Simulation summary

PBEsol on HSE06 geometries run on tetragonal STO, vanadium atom occupying a titanium lattice site, charge -1, spin 1, about C1 symmetry, nucleus: V with 6 O at 1.96 to 2.03 Å, part of the defect and with the most spin (remark: some of the distortion may be the host's own) finished: ∫(ρ↑ − ρ↓) dV over the atom's Voronoi cell = 1.359 electrons